M06-SX predicts that CH4N2S (space group P21212) (at 0.5 GPa) has a conduction-band effective mass of 1.01 m_0.
GGA-PBEsol predicts that GaKTe$_2$ (space group Cccm) has a conduction-band effective mass of 0.76 m_0.
HISS gives IrInF6 (space group R-3m) a conduction-band effective mass of 0.89 m_0.
HSE gives AuIrS$_4$ (space group P2/m) (+2.25% biaxial strain in the (001) plane, other dimensions held) a conduction-band effective mass of 0.52 m_0.
r²SCAN gives Ga$_2$CuPSe$_2$ (space group I$\bar{4}$m2) a conduction-band effective mass of 0.09 m_0.
HISS predicts that C$_{10}$H$_8$N$_2$S (space group P$\bar{1}$) (at 1.5 GPa) has a conduction-band effective mass of 2.21 m_0.
r²SCAN+D3(BJ) gives C$_{48}$H$_{20}$I$_4$ (space group P$\bar{1}$) (remark: doubtful) a conduction-band effective mass of 2.82 m_0.
HSE gives TaMg$_2$N$_3$ (space group C2/c) (-1.5% uniaxial strain along [010]) a conduction-band effective mass of 0.57 m_0.